## NbMnNiAl (space group F$\bar{4}$3m, No. 216)
GGA-PBEsol results
remark: without LO-TO splitting
highest phonon wavenumber at q = 0 (without LO–TO splitting): 319 1/cm

## RbZnP (space group P-6m2)
optB88-vdW results
electron effective mass: 0.12 m0

## CsHgN3O6 (space group R3), -4.5% biaxial strain in the (0001) plane, other dimensions held
HSE06 hybrid DFT results
computed bandgap energy: 2.96 eV

## Ti$_2$Nb$_2$B$_3$ (space group R$\bar{3}$m, No. 166)
OFR2 results
cell volume per atom: 12.9 A^3/atom

## Mg$_4$Li$_3$Ge (space group R$\bar{3}$m, No. 166), cell parameters taken from Mg$_4$Ag$_3$Ge
GGA-PBEsol results
electronic DOS in a window of about ±0.2 eV centered on the Fermi energy: 0.332 states/eV per atom

## LaRuSi$_2$ (space group Cmcm, No. 63)
HSE06 hybrid DFT results
cell volume per atom: 19.0 A^3/atom

## RaMgSbH (space group P3m1, No. 156), cell parameters taken from RaMgAsH
r2SCAN meta-GGA results
mean nearest-neighbor separation: 2.276 angstrom
avg. NN distance at the Sb site (3 neighbors): 2.689 angstrom

## MnPd$_4$Cu (space group P$\bar{1}$, No. 2)
MACE-MPA-0 (machine-learned potential) results
G$_H$: 43.10 GPa
E$_{Hill}$: 117.4 GPa
Hill-averaged Poisson ratio: 0.362
longitudinal wave speed c$_L$ in a polycrystal: 4.435 km s⁻¹
S-wave velocity of the polycrystalline material: 2.061 km s⁻¹
elastic-constant Debye temperature T$_D$: 281.2 K

## Ti$_3$Pt$_3$Ge$_2$Si (space group Imm2, No. 44), +1.6% (001) biaxial strain, out-of-plane dimension fixed
r2SCAN meta-GGA results
remark: doubtful
electron effective mass: 0.58 m0

## Ta$_4$TiAl$_3$ (space group Fmmm, No. 69)
PBEsol+DMFT results
long-time d-shell moment in the paramagnet (maximum over sites): 0.302 μ_B
largest instantaneous d-electron local moment: 1.614 μ_B
quasiparticle mass enhancement factor m*/m$_b$: 1.106

## KTlBr$_2$ (space group R$\bar{3}$m, No. 166)
GGA-PBEsol results
heat of formation: -1.37 eV per atom

## C2N4O4S3 (space group C2/c)
HSE06+D3 results
minimum first-shell distance around O: 1.218 angstrom
longest O–neighbour distance in the first coordination sphere: 1.227 angstrom